r²SCAN gives O vacancy with added H near the amorphous Al₂O₃/amorphous InGa₃Zn₂O₈ interface (4.9 Å into the a-InGa₃Zn₂O₈ from interface 1) (remark: one site in one model; a lower structure may be missing; the passivant doesn't stay bonded at the defect; includes a wider rearrangement of the stack; its depth differs with its charge; not checked against measurements) an E_b(H) referenced to H interstitial 5.5 Å inside a-InGa₃Zn₂O₈, bound > 0, E_F = E_V of a-InGa₃Zn₂O₈ of 0.00 eV, a binding energy (positive if bound) relative to interstitial H 5.5 Å into the amorphous InGa₃Zn₂O₈, Fermi level at mid-gap of amorphous InGa₃Zn₂O₈ of 0.00 eV and a binding energy (positive if bound) relative to interstitial H 5.5 Å into the amorphous InGa₃Zn₂O₈, Fermi level at the CBM of amorphous InGa₃Zn₂O₈ of 0.00 eV.